Computed values

Cd$_{2}$HgZnS$_{2}$Se$_{2}$ (Aem2, No. 39) | PET-OMAD-S (machine-learned potential) | formation enthalpy: -0.52 eV per atom
La5Y3O8H8 (P-4m2) | vdW-DF-cx (remark: doubtful: it includes the strain energy of another functional's geometry) | formation enthalpy: -2.39 eV per atom
Pb$_{5}$Se$_{4}$Te (C2/m, No. 12) | DFT (PBEsol) | formation enthalpy: -0.49 eV per atom
Mn$_{2}$SbBi (P-6m2, No. 187) | SevenNet-0 (machine-learned potential) | formation enthalpy: 0.10 eV per atom
rhombohedral gallium fluoride | PET-MAD-S 1.6 (machine-learned potential) | formation enthalpy: -2.92 eV per atom [experimental value: formation enthalpy -278 kcal/mol, or -3.01 eV/atom (single crystal, 298 K)]
In$_{2}$GaSb$_{3}$ (Imm2, No. 44) | DFT (PBEsol) | formation enthalpy: -0.09 eV per atom
GeBiSbTe4 (R3m), sheet, 1 layer | rev-vdW-DF2 | formation enthalpy: -0.10 eV per atom
InGa$_{2}$Al$_{3}$As$_{2}$P$_{4}$ (Cm, No. 8) | r2SCAN meta-GGA | formation enthalpy: -0.56 eV per atom